Computed values

Within r2SCAN with HSE06 band edges, Cl on S's site in Na6MgS4 (P63mc) (site 6c at 0.19 0.81 0.6, in the growth that favours it most) is found to have a formation energy at the VBM for charge state +1 of -2.09 eV and a formation energy at the VBM for charge state 0 of 1.40 eV.
Sc₄AsS₃(100) surface (I4/mmm, tetragonal) (Sc₄AsS₃-terminated, with Sc₄AsS₃ beneath) was studied in r2SCAN meta-GGA, where its scalar surface stress ½ Tr f (positive if tensile) equals 1.8 N/m.